Simulation summary

| formula | symmetry | system | functional | Bader charge of Co [e] | shortest Co-Ru distance [Å] | magnetic moment of Co [μB] | expansion normal to the sheet [Å] |
|---|---|---|---|---|---|---|---|
| Ru | P63/mmc | cleavage through a sheet of Co on Ru sites in the (0001) plane, 5.26 Co per nm² or 1 per 3 primitive cells of the plane, neutral cell, cut between atomic planes 2.13 Å apart, with Co in the crystal before cleaving | r²SCAN | 0.19 | 2.617 | 1.71 | -0.04 |